Within r2SCAN+D3(BJ), CF2OS in P21/c (remark: doubtful) is found to have a hole effective mass (harmonic mean over directions) of 3.462 m₀.
Within TASK, Gd2TaNbO8 in P2 is found to have a magnetic moment per atom of 1.17 μB per atom.
Within GGA-PBEsol, In3Ga4AlP8 in Pm is found to have a cell volume per atom of 22.0 Å3/atom.
HfVSnS6 in P3m1 (moments aligned ferromagnetically) was studied in LDA, where its maximum local spin moment equals 1.023 μB.
Within HSE, ordered Mo0.5W0.5Ge2 in Cmmm (at 12 GPa) is found to have a calculated band gap of 0.00 eV.
CaTaO2 in C2/m was studied in HSE, where its calculated band gap equals 0.00 eV.
MgCu2In2S5 in Cc was studied in HSE (remark: doubtful: it includes the strain energy of another functional's geometry), where its energy relative to the Cm ordering equals -1.780 meV/atom.
LiLuNiGe in F-43m (on the lattice of LiLuNiSi) was studied in r²SCAN, where its average electron effective mass equals 0.54 m₀.
SnC in P3m1 was studied in HSE, where its calculated band gap equals 1.69 eV.
Within HSE, PuRuB4 in Cmmm (uniaxially strained by +3% along [010]) (remark: not the ground state) is found to have a magnetic moment per atom of 0.84 μB per atom.
ZrMo3 in Fm-3m (using the TiMo3 cell parameters) was studied in r²SCAN, where its density of states N(E) averaged over approximately E_F ± 0.2 eV equals 0.715 states/eV per atom, its mean Fermi velocity ⟨v_F⟩ equals 6.831 10⁵ m/s, its arithmetic mean of the Voigt and Reuss shear moduli equals 90.65 GPa, its aggregate Young's modulus Y (VRH) equals 245.9 GPa, its second-order elastic constant C11 equals 466.4 GPa and its second-order elastic constant C12 equals 194.8 GPa.
Within r2SCAN+rVV10, C18H12N6NiS4 in P-1 (at 1 GPa) is found to have a calculated band gap of 1.20 eV.
Within TASK, LuAlB2O6 in R-3 (under biaxial strain of +2.4% in the (0001) plane) is found to have a lowest photon energy hν with α ≥ 10 μm⁻¹ of 8.080 eV, an optical reflectance for 589 nm light of 6.454 %, a 589 nm refractive index of 1.681, an imaginary part of the refractive index at 589 nm of 0.000, a 193 nm refractive index of 1.857 and an imaginary part of the refractive index at 193 nm of 0.000.
Within GGA-PBEsol, wurtzite MnTe in P63mc (under biaxial strain of -1% in the (10-10) plane) (remark: not the ground state) is found to have a magnetic moment per atom of 2.46 μB per atom.
CdLaCuAsP in Cm (using the MgLaCuAsP cell parameters) was studied in HSE, where its calculated band gap equals 0.64 eV.
Ru2NiCuAl6 in Amm2 was studied in GGA-PBEsol, where its calculated band gap equals 0.00 eV.